orthorhombic CoNi3Si8 [Pmmm, orthorhombic], iron at the nickel position (site 1 of 2), 1 in 6 by LDA (remark: doubtful) => density of electronic states g(E) within roughly 0.4 eV on either side of the Fermi level 0.220 states/eV per atom
L11 PtCu [R-3m] by r2SCAN => density of electronic states g(E) within roughly 0.4 eV on either side of the Fermi level 0.474 states/eV per atom
WMoSi4 [Cmme] by rev-vdW-DF2 => density of electronic states g(E) within roughly 0.4 eV on either side of the Fermi level 0.122 states/eV per atom
WMoCuAl5 [P4/mmm], neutral Al-on-Cu antisite, 32-atom cell by PBE (remark: doubtful) => density of electronic states g(E) within roughly 0.4 eV on either side of the Fermi level 0.242 states/eV per atom
PbGeCSi [R3m], neutral C vacancy, 28-atom cell by r2SCAN => density of electronic states g(E) within roughly 0.4 eV on either side of the Fermi level 0.199 states/eV per atom
orthorhombic ordered TiGe0.5Si1.5 [C222, orthorhombic] by PW91 => density of electronic states g(E) within roughly 0.4 eV on either side of the Fermi level 0.352 states/eV per atom
D022 vanadium trialuminide [I4/mmm, tetragonal], neutral nitrogen at an interstitial site, 36-atom cell by r2SCAN => density of electronic states g(E) within roughly 0.4 eV on either side of the Fermi level 0.278 states/eV per atom
monoclinic Pt6NiPdSi8 [Pm, monoclinic] by PBE => density of electronic states g(E) within roughly 0.4 eV on either side of the Fermi level 0.271 states/eV per atom, mixing energy relative to Pt3NiSi4 and Pt3PdSi4 in the Pmc21 structure 1.426 meV/atom
L12 PtNi3 by PW91 => density of electronic states g(E) within roughly 0.4 eV on either side of the Fermi level 1.490 states/eV per atom, spin polarization ratio near the Fermi energy -59.60 %, maximum site-projected spin moment 0.722 μ_B
monoclinic MnVInB2 [C2/m, monoclinic] by revTPSS => density of electronic states g(E) within roughly 0.4 eV on either side of the Fermi level 0.607 states/eV per atom, spin polarization ratio near the Fermi energy 4.83 %, maximum site-projected spin moment 0.462 μ_B
hcp Ir [P63/mmc], Mn substituting for Ir, 6.25% Mn by r2SCAN => density of electronic states g(E) within roughly 0.4 eV on either side of the Fermi level 1.094 states/eV per atom, spin polarization ratio near the Fermi energy 3.24 %, total spin magnetic moment of the cell 3.056 μ_B, maximum site-projected spin moment 3.680 μ_B
Nb4AlC3 MAX phase, hafnium at the niobium position (3-fold site), 4.17% Hf by PBE => density of electronic states g(E) within roughly 0.4 eV on either side of the Fermi level 0.274 states/eV per atom
rhombohedral Si7C3Ge4 [R3m, rhombohedral] by r2SCAN => density of electronic states g(E) within roughly 0.4 eV on either side of the Fermi level 0.093 states/eV per atom
hexagonal ordered W0.25Mo0.75N [P-6m2, hexagonal], neutral molybdenum vacancy (site 2 of 2), 32-atom cell by LDA => density of electronic states g(E) within roughly 0.4 eV on either side of the Fermi level 0.378 states/eV per atom
rhombohedral GST124 (GeSb2Te4) [R-3m, rhombohedral], neutral antimony vacancy, 28-atom cell by SCAN => density of electronic states g(E) within roughly 0.4 eV on either side of the Fermi level 0.470 states/eV per atom
6R-calcium disilicide, neutral silicon vacancy (site 2 of 2), 24-atom cell by PBEsol => density of electronic states g(E) within roughly 0.4 eV on either side of the Fermi level 0.274 states/eV per atom